When the surface reaction Si3H8(ad) → SiH3SiHSiH3(ad) + H(ad) on the Si termination of C54-TiSi2(111) in the presence of 10.3 preadsorbed Cl atoms per nm² (in-plane cell area 1.36 nm²) is calculated with harmonic transition-state theory on rev-vdW-DF2 (remark: this method missed its lab check on clean surfaces' barriers; the surface itself rearranges; the layer rearranges into a lower form than its reference; an adsorbed state may be short-lived; it may split as it lands; the layer has a lower arrangement that the search missed; counts from the reactant's rearranged layer; the top may be too high, as its layer is in a higher form than the reactant's; may include a further rebuilding of the surface), the log10 kf(200 °C) in s⁻¹ is -8.7, the log10 kf(300 °C) in s⁻¹ is -5.1 and the log10 kf(400 °C) in s⁻¹ is -2.7. When interstitial H (charge 0; as H on metal; nearest metals Zn at 1.7 Å, Zn at 2.7 Å, Zn at 2.8 Å, Ga at 2.9 Å and Zn at 3.0 Å) in InGaZnO4 in the amorphous state is calculated with HSE06 on r2SCAN geometries (remark: not checked against measurements; a learned potential made the glass; this form is never the stable one in HSE06), the second-moment width √M2 of the full In, Ga and H ESR hyperfine envelope is 19.9 mT, the standard deviation of the full EPR spectrum due to In, Ga and H hyperfine splittings excluding the largest-contributing nucleus is 2.4 mT and the spin delocalization (participation ratio, fraction of the ~170-atom cell) is 0.027. We ran r2SCAN+rVV10 on an isolated TiO2(110) slab of 10 cation layers cleaved from bulk anatase (I41/amd) (before adsorption) (remark: not checked against measurements) and found that its average bond length of 2-fold coordinated surface O is 1.85 Å, its ⟨q_Bader⟩ of surface O_2c is -1.08 e, its average bond length of 3-fold coordinated surface O is 1.95 Å and its ⟨q_Bader⟩ of surface O_3c is -1.17 e. We ran optB88-vdW//rev-vdW-DF2 on Cp adsorbed on Mo(110) precovered with 11.4 O per nm² (in-plane cell area 1.75 nm²) (remark: the same calculation in rev-vdW-DF2 missed its lab check on clean surfaces; the layer has a lower arrangement that the search missed; the clean surface's cell may differ in width) and found that its adsorption energy relative to that on the clean surface (positive = destabilized) is 0.80 eV. We ran r2SCAN+rVV10 on the reaction H* + H* → H2(g) (recombinative desorption) at neighbouring atoms of two dimers in one row (Si-H and Si-H) on otherwise clean Si(001)-2×1 at ε∥ = +3.0% (A = 2.51 nm² per surface cell) (remark: a bare dimer is flat rather than buckled in some state; on this stretched face a flat dimer may be lower) and found that its d(H–H) at the TS (bond formed) is 0.84 Å, its TS bond length of the shorter of the two Si–H bonds that are cleaved is 2.13 Å, its TS bond length of the longer of the two Si–H bonds that are cleaved is 2.14 Å and its lower bound on the imaginary frequency of the transition state is 260 cm⁻¹. We ran ωB97M-V//ωB97X-D3(BJ) on the reaction CHF2CF2CH2F(g) + e⁻ → CHF2CF2CHF⁺(g) + H⁻(g) + e⁻ (parent molecule: 1,1,2,2,3-pentafluoropropane) (remark: not checked against measurements) and found that its thermochemical reaction threshold ΔE(0 K) is 12.61 eV. We ran transition-state theory on optB88-vdW//r2SCAN+rVV10 on the reaction O-H* + HfCl4 → O-HfCl3* + HCl at a full inhibitor layer of aniline (bound by aniline + OH* → C6H6N* + H2O; 4.2 per nm²) on amorphous HfO2 surface with an OH density of 6.7 nm⁻² (lateral cell area 1.19 nm², under 10 Pa of gas) (remark: not checked against measurements; one patch of a glass that a learned potential made; with estimated vibrations) and found that its Arrhenius activation energy referenced to the adsorbed state at 250 °C is 1.23 eV, its base-10 logarithm of the unimolecular rate constant from the adsorbed state in s⁻¹ at 250 °C is 1.3, its decadic logarithm of the reverse reaction rate constant, k in s⁻¹, at 250 °C is -1.3, its kB T² d ln k_des/dT for the gaseous product at 250 °C is 0.22 eV, its log10 k_des (k_des in s⁻¹) for the gaseous product at 250 °C is 12.1 and its log10 of the reactive uptake coefficient at 250 °C is -11.3. When the reaction Hf(NMe2)4 → C8H23HfN4* + H* (by C-H scission; Hf(NMe2)4 = tetrakis(dimethylamido)hafnium) at a full inhibitor layer of 1,2,4-triazole (bound by triazole → C2H3N3*; 3.8 per nm²) on clean Ru(0001) surface (lateral cell area 1.57 nm², under 10 Pa of gas) is calculated with transition-state theory on optB88-vdW//r2SCAN+rVV10 (remark: not checked against measurements; assumes that the H is carried off; with estimated vibrations), the log10(r_net / s⁻¹) per site at 150 °C, competing reactions neglected is -0.6, the log10(r_net / s⁻¹) per site at 250 °C, competing reactions neglected is -1.8 and the log10(r_net / s⁻¹) per site at 350 °C, competing reactions neglected is -2.6. We ran r2SCAN+rVV10 on the band of the C-N stretch of N bonded to C and Mo (mixed with the skeletal bend at C bonded to three C and N; Mo-N stretch of N bonded to C and Mo; one mode per cell) at the reacting site after the step O-H* + Mo(NtBu)2(NMe2)2 → O-Mo(NtBu)2(NMe2)* + HNMe2 on SiO2(101) (α-cristobalite, 4.9 single silanols/nm²) (in-plane cell area of 1.6 nm²) (remark: the product may have lower forms) and found that its average bond length for the stretching mode is 1.444 Å, its longitudinal interatomic force constant (Cartesian IFC) of the bond is 15.0 eV/Å² and its weight of the assigned motion in the band is 29 %. We ran r2SCAN with HSE06 band edges on Zn_C in 4H-SiC (2b site, CN = 4 (Si), d_avg = 1.88 Å) (remark: a charge may not be stable; an unsure finite-size correction; the host's gap may be too narrow) and found that its (+4/+3) level relative to the valence band maximum is 0.25 eV and its (+4/+3) level's depth below the conduction band minimum is 2.89 eV. We ran hybrid DFT (HSE06) on O vacancy with added H near the amorphous SiO2/amorphous InGaZnO4 interface (in the amorphous InGaZnO4, 0.7 Å away from interface 2) (remark: one site in one model; a lower structure may be missing; the passivant doesn't stay bonded at the defect; includes a wider rearrangement of the stack; its depth differs with its charge; not checked against measurements) and found that its Eb(H) referenced to H interstitial 4.1 Å inside a-SiO2, bound > 0, EF = EV of a-InGaZnO4 is 0.69 eV and its H binding energy relative to interstitial H 4.1 Å into a-SiO2, positive if bound, EF at the CBM of a-InGaZnO4 is 0.69 eV. We ran rev-vdW-DF2 on a single Cl-for-Mo substitution 4.6 Å deep in the Si-terminated (10-11) slab of hexagonal MoSi2 (structural relaxation displaces chlorine from the site) (remark: a host atom moved far off its site) and found that its perpendicular height of chlorine measured from the outermost atoms of the clean surface is -3.55 Å, its distance of Cl from the ideal lattice position is 1.09 Å, its r(Cl–nearest Si) is 2.31 Å, its r(Cl–nearest Mo) is 2.49 Å, its Bader charge of the chlorine atom is -0.82 e and its maximum displacement of the host atoms is 1.46 Å. We ran r2SCAN+rVV10 on a free-standing (101) film of 8 cation layers cut from polar orthorhombic (Pca21) Hf0.5Zr0.5O2 (polar axis c, Hf and Zr in alternate planes, 1×2 cell, with 1 × (OH⁻ added on the positive face and H⁺ added on the negative face) per 74 Å² cell) (remark: not checked against measurements; sensitive to the arrangement of H; the k-mesh can miss a band edge) and found that its ionisation energy of the positively polarised face is 5.48 eV, its ionization potential of the negatively polarized surface is 6.18 eV, its Eea (positively polarised face) is 2.12 eV, its electron affinity E_vac − EC on the side with negative bound polarization charge is 2.82 eV and its calculated E_gap (counting any surface states) is 3.36 eV. We ran DFT (r2SCAN) on a CuInP2S6 monolayer (CuInP2S6-type) (biaxial strain: +2%, relaxed, initial structure: polar, dipole: up) (remark: the same calculation in r2SCAN+rVV10 missed its lab check) and found that its height of the mobile cation above the layer's middle is 1.380 Å. When HfI3 in P63/mcm (r2SCAN structure) is calculated with r2SCAN + Boltzmann transport with a constant relaxation time (remark: this method missed its lab check on Hall coefficients for a constant mean free path; without dispersion, so weakly bound layers or chains may lie too far apart; so anisotropic that a polycrystal's value can lie far from the mean), the ordinary Hall coefficient for B ∥ a and ωcτ ≪ 1 at 295 K (RH < 0 for electrons) is -1.72 ×10⁻¹⁰ m³/C, the low-field ordinary Hall coefficient RH at 295 K for B ∥ c is -175 ×10⁻¹⁰ m³/C and the ordinary Hall coefficient R0 in the weak-field limit at 295 K, averaged over directions (negative for electron-like carriers) is -59.5 ×10⁻¹⁰ m³/C. We ran r2SCAN with semicore states on an In atom (bonded to 6 O at 2.13 to 2.27 Å) in a-InGaZnO (In:Ga:Zn = 4:2:3) (defect-free quenched configuration #1) (remark: such values missed their lab check, which had only other elements; a learned potential made the glass) and found that its quadrupole coupling constant C_Q of ¹¹⁵In is -129 MHz. When Ca-Si co-doped wurtzite AlN with 8.33% Ca and 8.33% Si on the cation sites (film orientation (0001), +1% biaxial strain, Al40Ca4Si4N48 simulation cell, one quasi-random structure) is calculated with r2SCAN+rVV10, the cell volume per cation is 21.79 Å3, the lattice constant ratio (c/a) is 1.576, the u_avg (wurtzite internal parameter) is 0.3846 and the mean in-plane stress (tensile positive) is 4.0 GPa. When the dissociation of Mo(HF)(NH)F5* into Mo(NH)F5* and HF* on Mo/N-terminated β-Mo2N(001) is calculated with rev-vdW-DF2 (remark: this method puts whole depositions too far uphill; a bond is so stretched that an adsorbate may be little more than its pieces), the ΔE of reaction with adsorbates at infinite separation is -0.31 eV. We ran r2SCAN+rVV10 on 2,4-dimethyl-1,3-pentadiene adsorbed on bare Cu(111) (undissociated, 1.14 molecules/nm²) and found that its net charge of the adsorbed species by Bader partitioning is -0.03 e and its Φ(with adsorbate) − Φ(without adsorbate) is -1.38 eV. We ran ωB97M-V//ωB97X-D3(BJ) on the gas-phase dissociative ionization e⁻ + CoCp(CO) → Co(CO)⁺ + Cp + 2 e⁻ (remark: not checked against measurements; unsure, as CCSD(T) disagrees) and found that its thermochemical reaction threshold ΔE(0 K) is 10.43 eV. We ran hybrid DFT (HSE06) on Ag_In in InAl7N8 in Cm, #8 (atomically ordered alloy) and found that its distance between Ag and its nearest neighbor N in the +1 charge state is 2.11 Å, its magnitude of the Ag displacement from its lattice site for defect charge +1 is 0.00 Å, its distance between Ag and its nearest neighbor N in the 0 charge state is 2.12 Å, its magnitude of the Ag displacement from its lattice site for defect charge 0 is 0.07 Å, its distance between Ag and its nearest neighbor N in the -1 charge state is 2.14 Å and its magnitude of the Ag displacement from its lattice site for defect charge -1 is 0.07 Å. We ran r2SCAN on r2SCAN+rVV10 geometries on a Ti atom (bonded to 4 O, and to 3 O of the surface) of intact adsorbed Ti(OiPr)4 on bare α-Al2O3 (0001) substrate (surface concentration Γ = 0.73 nm⁻²) and found that its Bader atomic charge q(Ti) in the electronic ground state is 2.30 e. We ran ωB97X-D3(BJ) on gaseous GeH⁻ (triplet, anion of: germylidyne radical) and found that its ZPE is 0.108 eV and its ωe is 1750 cm⁻¹. We ran r2SCAN on r2SCAN+rVV10 geometries on an O atom (bonded to H and C, and to Al of the surface; donating an H bond to O) of intact adsorbed acetylacetone (enol) on clean RuAl(110) (surface concentration Γ = 1.00 nm⁻²) and found that its Bader atomic charge q(O) in the electronic ground state is -1.31 e, its atoms-in-molecules (AIM) charge on O with the core vacancy present and its charge counted is -0.85 e and its core-hole-induced increase in the adsorbate's Bader electron count (overestimates CT) is 0.59. We ran ωB97M-V//ωB97X-D3(BJ) on bond scission in a free WCl5(NH2) molecule to form WCl5 and NH2 (remark: not checked against measurements) and found that its dissociation energy at 0 K is 2.10 eV. We ran B2GP-PLYP-D3(BJ)//ωB97X-D3(BJ) on the gas-phase dissociation MoCl3(NCMe) → MoCl3 + MeCN (NCMe: acetonitrile) (remark: not checked against measurements) and found that its dissociation energy at 0 K is 0.82 eV. We ran PBEsol on r2SCAN+rVV10 geometries on a ferroelectric o-phase (Pca21) HfO2 (001) layer between two grounded Mo (110) contacts (abrupt single-domain model, 8 cation planes across the film, bcc Mo lattice-matched to the film by strain, cubic fluorite as the polarization reference) (remark: the same calculation in r2SCAN+rVV10 missed its lab check; includes any change in the interface's bonding) and found that its n-type SBH difference between polarization states (away from minus toward the electrode) is -0.21 eV. When Hf2CoP in P21/m (r2SCAN structure, axes b < a < c) is calculated with r2SCAN+SOC + Boltzmann transport with a constant relaxation time (remark: the same calculation in r2SCAN missed its lab check on Hall coefficients for a constant mean free path), the ordinary Hall coefficient R0 in the weak-field limit at 295 K, averaged over directions (negative for electron-like carriers) is 0.210 ×10⁻¹⁰ m³/C. When N(CH3)3 adsorbed on Al-terminated Al3Ti(110) is calculated with RPBE//rev-vdW-DF2 (remark: the same calculation in rev-vdW-DF2 missed its lab check), the chemisorption or physisorption energy (negative if bound) is -0.27 eV and the formation energy referenced to gas-phase CH4, NH3 and H2 is 2.90 eV. We ran r2SCAN+rVV10 on initially bare β-Si3N4(10-10), after adsorbing 2.3 HCl per nm² (1.32 nm² cell) (remark: a rebuilt layer, which a real surface needn't reach) and found that its mean QTAIM (Bader) atomic charge in the starting surface, surface Si subsequently bonded to 1 added Cl is 3.12 e, its mean net atomic charge (Bader) after modification, surface Si with 1 added Cl neighbours is 3.19 e, its avg. Si-N back bond length, surface before modification, intact bonds, surface Si with 1 added Cl is 1.644 Å and its final mean length of surviving Si–N back bonds at surface Si coordinated by 1 added Cl is 1.720 Å. We ran DFT (r2SCAN) on an O atom (bonded to 3 In and 1 Zn; 3.54 Å from the defect) at interstitial H (charge +1; as a hydroxyl; nearest metals Zn at 2.5 Å, In at 2.6 Å, In at 2.6 Å, Zn at 2.6 Å and Zn at 2.9 Å) in a-In-Zn-O (cation ratio In:Zn = 1:1) (remark: such values missed their lab check; a learned potential made the glass; includes a lasting rearrangement of the glass) and found that its C_Q(¹⁷O) is 2.98 MHz and its quadrupolar asymmetry is 0.79. When an O atom (bonded to 4 In; to 3 In and 1 Zn without the defect; 3.39 Å from the defect) at an O vacancy holding one H (charge -1; as H on metal; the missing O was bonded to 2 In and 2 Zn; nearest metals In at 1.6 Å, In at 1.9 Å, In at 2.5 Å, Zn at 2.5 Å and Zn at 2.8 Å) in a-InGaZnO (In:Ga:Zn = 5:1:6) is calculated with LAK on r2SCAN geometries (remark: such values missed their lab check; a learned potential made the glass; it may ionize in a larger cell; metals trap two of the electrons, and in HSE06 such forms are almost never as stable as charge +1; includes a lasting rearrangement of the glass), the C_Q(¹⁷O) is -2.38 MHz.